First-principles data

We ran DFT (r2SCAN) on the 193Ir Mössbauer spectrum of CsAgIrF6 [C2] and found that its isomer shift against Ir metal (Ir) is -1.71 mm/s.
We ran DFT (r2SCAN) on the 193Ir nuclear gamma resonance (NGR) spectrum of Pb₂IrF₈ [C2/m] and found that its isomer shift against Ir metal (Ir) is -1.79 mm/s.
We ran DFT (r2SCAN) on the 193Ir nuclear gamma resonance (NGR) spectrum of La₈Ir₃PdAu₄ [R3̄m] and found that its isomer shift against Ir metal (Ir) is 3.63 mm/s.
We ran DFT (r2SCAN) on the 193Ir nuclear gamma resonance (NGR) spectrum of CoIrTe₆ [R3̄] and found that its isomer shift against Ir metal (Ir) is -0.60 mm/s.
We ran r2SCAN+rVV10 on the 193Ir nuclear gamma resonance (NGR) spectrum of Rb₂IrBrCl₅ [I4mm] and found that its isomer shift against Ir metal (Ir) is -1.13 mm/s.
We ran DFT (r2SCAN) on the 193Ir nuclear gamma resonance (NGR) spectrum of ScTiRuIr [F4̄3m] and found that its isomer shift against Ir metal (Ir) is 1.44 mm/s and its quadrupole splitting (Ir) is 0.00 mm/s.
We ran DFT (r2SCAN) on the 193Ir Mössbauer spectrum of V3Rh2Ir [Ima2] and found that its isomer shift against Ir metal (Ir) is 1.41 mm/s.
When the 193Ir nuclear gamma resonance (NGR) spectrum of MgIr₂Ge [Fm3̄m] is calculated with DFT (r2SCAN), the isomer shift against Ir metal (Ir) is -1.10 mm/s and the quadrupole splitting (Ir) is 0.00 mm/s.